| Compound | Symmetry | Method | Result |
|---|---|---|---|
| MoMnRa2O6 | Fm-3m, #225 | r2SCAN+U | formation energy from the elements -2.6 eV/atom |
| Pd2Ni6N | Fm-3m, #225 | DFT (r2SCAN) | magnetisation μ0M 0.53 T; spin polarization at the Fermi level -53 % |